Calculations on orthorhombic Sc₂InGaN₄ (scandium indium gallium nitride) [Fmmm] with WC (remark: doubtful: it includes the strain energy of another functional's geometry) yield a heat of formation of -0.98 eV atom⁻¹.
Calculations on rhombohedral Sc₄GaN₅ (scandium gallium nitride) [R-3m] with PET-MAD-S 1.6 (machine-learned potential) yield a heat of formation of -1.82 eV atom⁻¹.
Calculations on TaNb2P3 [Imm2] with PET-OMat-S (machine-learned potential) yield a heat of formation of -0.96 eV atom⁻¹.
With GGA-PBE, we obtain for an isolated sheet of WZrTiS₆ (tungsten zirconium titanium sulfide) a heat of formation of -1.09 eV atom⁻¹.